Calculated properties

- zirconium ditelluride, 2D form: PET-MAD-S 1.6 (machine-learned potential) (remark: doubtful: it includes the strain energy of another functional's geometry) energy of formation -1.04 eV/atom
- alumina (space group Cmc2₁): GW (G0W0 from PBE) calculated band gap 7.11 eV; vs expt.: Al2O3 (α, R-3c): band gap 8.8 eV (300 K)